Compound, Symmetry, Case, Functional, Remark, Result
Zr3N4, C2/m, -, RPA@r2SCAN, -, formation energy from the elements -1.63 eV per atom
SrTiF5, "C2/c, No. 15", -, DFT-PBEsol, -, Hill shear modulus 24.21 GPa; Young's modulus E in the Hill approximation 64.66 GPa; ω_max(Γ) of the simulation cell 569.7 cm^-1; largest local magnetic moment (spin contribution) 0.734 μ_B; ν (Hill average) 0.336; longitudinal acoustic velocity (polycrystalline average) 5.402 km/s
H4CuO2Br2, "C2/m, No. 12", -, HLE16, not the ground state; doubtful: the gap is so narrow that the bands may be crossed or inverted, calculated energy band gap 0.13 eV
Hf5Au, "P4/mmm, No. 123", -, DFT-r2SCAN, -, lowest zone-center optical phonon frequency (negative if imaginary) 56.18 cm^-1
bcc metallic lithium, -, +1.2% uniaxial strain along [001], HISS, -, density of states N(E) averaged over approximately EF ± 0.2 eV 0.395 states/eV per atom; Fermi velocity averaged over the Fermi surface 10.37 10⁵ m/s; energy relative to the unstrained structure -0.103 meV per atom; longitudinal stress in uniaxial tension (+) or compression (−) -0.021 GPa
LaAu2Ga2, "I4/mmm, No. 139", -, revTPSS, doubtful: it includes the strain energy of another functional's geometry, formation energy from the elements -0.67 eV per atom
magnesium boron nitride (Mg3BN3), "P63/m, No. 176", at 9 GPa, DFT-HSE06, -, calculated energy band gap 3.54 eV
Pt4GaSi, "P4/mmm, No. 123", -, WC, -, formation energy from the elements -0.63 eV per atom
Pd2CuSn, P4/mmm, -, DFT-PBEsol, -, basal-plane ρλ 13.44 10⁻¹⁶ Ω m²; ρ0λ along c 7.047 10⁻¹⁶ Ω m²
Hf3Zn2In, "P4/mmm, No. 123", -, PET-OMat-S (machine-learned potential), -, C44 66.11 GPa; ν (Hill average) 0.320; longitudinal acoustic velocity (polycrystalline average) 3.751 km/s; transverse elastic wave velocity in the polycrystal 1.930 km/s; Debye temperature derived from elastic moduli 240.0 K
KLi2Sb, Amm2, -, SevenNet-0 (machine-learned potential), -, lowest zone-center optical phonon frequency (negative if imaginary) 11.77 cm^-1
antifluorite dicalcium silicide, -, +4.5% uniaxial strain along [001], PET-MAD-S 1.6 (machine-learned potential), -, V/N 31.6 A^3/atom